DFT (r2SCAN) gives Cd1 Mg4 S3 Se2 (space group R3m) a hole mass (harmonic mean over directions) of 0.667 m_e.

TPSS gives Hf1 O6 Sn1 Sr2 (space group C2/m) (remark: doubtful) a hole mass (harmonic mean over directions) of 2.071 m_e.

GFN1-xTB (tight binding) predicts that a two-dimensional structure of Pt2 S2 Se4 Ti1 (+2% uniaxial strain along a shortest lattice vector, other dimensions held) has a hole mass (harmonic mean over directions) of 1.000 m_e, an energy relative to the unstrained cell of 1.871 meV/atom and a uniaxial stress, positive in tension of 0.836 N/m.

DFT (r2SCAN) predicts that Ba1 Hf2 O6 Sr1 (space group P4/mmm) (+2% uniaxial strain along [010], other dimensions held) has a hole mass (harmonic mean over directions) of 1.329 m_e, an energy relative to the unstrained cell of 5.361 meV/atom and a uniaxial stress, positive in tension of 5.912 GPa.

GLLB-SC predicts that TiO2 (space group P21/c) (on the lattice of HfO2) (remark: doubtful: a control may not isolate what it is meant to, or may not be quite as described) has a hole mass (harmonic mean over directions) of 2.244 m_e. As measured, unstrained TiO2 (anatase, I41/amd) has a hole mass of 0.8 m_e.

DFT (PBE) gives AlGa3O6 (space group R3) (+2% biaxial strain in the (0001) plane, other dimensions held) a hole mass (harmonic mean over directions) of 1.683 m_e and a mean in-plane stress, positive in tension of 9.730 GPa.

PBE+D3(BJ) predicts that C2 Cs1 Lu1 O6 (space group C2/c) (at 20 GPa) (remark: doubtful) has a hole mass (harmonic mean over directions) of 2.729 m_e.

DFT (PBE) predicts that Li2 O7 P2 Pd1 (space group Imma) (+1.5% uniaxial strain along [100]) (remark: doubtful) has a hole mass (harmonic mean over directions) of 1.444 m_e.